Calculated properties

Crystal, Symmetry, System, Theory, Remark, Result
monoclinic HfO2, P21/c, Sn on Hf's site next to interstitial N, PBE0, N_i(-3) can rearrange into a lower defect; the host may rearrange around N_i(-3); N_i can rearrange into a lower defect, E_bind (> 0 is attractive) for Sn_Hf^{0} + N_i^{3-} -> (Sn_Hf-N_i)^{3-} 0.17 eV
monoclinic ZrO2, P21/c, Mg on Zr's site next to Si on Zr's site, DFT-r2SCAN, -, E_bind (> 0 is attractive) for Mg_Zr^{2-} + Si_Zr^{0} -> (Mg_Zr-Si_Zr)^{2-} 0.53 eV
α-quartz SiO2, P3221, Al on Si's site next to interstitial Li, DFT-r2SCAN, some electrons of Al_Si–Li_i(-2) may be the host's own; the host may rearrange around Li_i(-1), E_bind (> 0 is attractive) for Al_Si^{-} + Li_i^{-} -> (Al_Si-Li_i)^{2-} -0.47 eV